Calculated properties

Within HSE06, FrScSe₂ (P6₃/mmc) (remark: without LO-TO splitting) is found to have a highest-frequency Γ mode without LO–TO splitting of 290 cm-1.

Within LDA, CsRb₂I₃ (P3̄m1) is found to have an elastic Debye temperature θD of 111.6 K.

Zr₃Co₄Ge₄ (Immm) (-2.4% biaxial strain in the (001) plane) was studied in PET-OMat-S (machine-learned potential), where its lowest optical phonon frequency at Γ (imaginary shown as negative) equals 94.87 cm-1.

Within LDA, Ti3S2Se4 (P-3m1) is found to have a formation energy per atom of -1.32 eV atom⁻¹.